{"compound": "SrCaBi4O8", "space_group": "Cm", "method": "LDA", "mean electron mass [m_e]": 0.46}
{"compound": "Ag2KCs3P2", "space_group": "Pm", "method": "rMGGAC", "mean electron mass [m_e]": 0.49}